DFT results

Calculations on MgCr2Ge4O12 (C2) with r2SCAN+U yield a minimum germanium–oxygen bond distance d_min of 1.71 Å, a minimum chromium–oxygen bond distance d_min of 1.93 Å and a minimum magnesium–oxygen bond distance d_min of 2.13 Å. Calculations on YbRhCu (Imma, #74) with r2SCAN meta-GGA yield a shortest Cu–Cu distance of 2.48 Å, a minimum rhodium–copper bond distance d_min of 2.61 Å and a minimum ytterbium–rhodium bond distance d_min of 2.97 Å. Calculations on K₃Ce₂USe₆ (C2/m, #12) with r2SCAN+rVV10 yield a minimum uranium–selenium bond distance d_min of 2.97 Å, a minimum cerium–selenium bond distance d_min of 2.99 Å and a minimum potassium–selenium bond distance d_min of 3.31 Å. With r2SCAN meta-GGA, we obtain for MgMoO₄ (P2/c, #13) a minimum molybdenum–oxygen bond distance d_min of 1.79 Å and a minimum magnesium–oxygen bond distance d_min of 2.04 Å. Calculations on C₁₂H₁₂Cl₄N₂O₂U (P1̄, #2) with r2SCAN+rVV10 yield a minimum nitrogen–hydrogen bond distance d_min of 1.02 Å, a minimum hydrogen–carbon bond distance d_min of 1.08 Å, a shortest C–C distance of 1.35 Å, a minimum uranium–oxygen bond distance d_min of 1.78 Å and a minimum hydrogen–chlorine bond distance d_min of 2.47 Å. Calculations on Y₂Mg₃Fe₂ (Cmmm, #65) with r2SCAN meta-GGA yield a shortest Fe–Fe distance of 2.40 Å, a minimum yttrium–iron bond distance d_min of 2.90 Å, a minimum magnesium–iron bond distance d_min of 3.01 Å and a shortest Mg–Mg distance of 3.20 Å. With r2SCAN+U, we obtain for AgFeMo2O8 (C2/c) a minimum molybdenum–oxygen bond distance d_min of 1.73 Å, a minimum iron–oxygen bond distance d_min of 1.98 Å and a minimum silver–oxygen bond distance d_min of 2.35 Å. With r2SCAN meta-GGA, we obtain for ZnGa₄Al₂ (P2₁/m, #11) a minimum zinc–gallium bond distance d_min of 2.50 Å, a shortest Ga–Ga distance of 2.51 Å, a minimum gallium–aluminum bond distance d_min of 2.69 Å and a minimum zinc–aluminum bond distance d_min of 2.76 Å.